Computed values

Formula; System; Functional; Remark; Charge state stable throughout the band gap of GaAs [e]
Ga dangling bond with three As back-bonds plus an added F atom near the interface between HfO2 and GaAs(110); 0.9 Å into GaAs from interface 2, bottom GaAs (110) face / HfO2; DFT (r2SCAN); "one site in one model; shallow levels aren't counted; a lower structure may be missing; the passivant also bonds to other atoms"; 0.00
As dangling bond (backed by two Ga and one Al) with added OH near the interface of Al2O3 on As-terminated GaAs(001); interface 2: GaAs(001)/Al2O3, lower GaAs face, As termination, 1.0 Å into GaAs; DFT (r2SCAN); "one site in one model; shallow levels aren't counted; a lower structure may be missing; the passivant also bonds to other atoms"; 0.00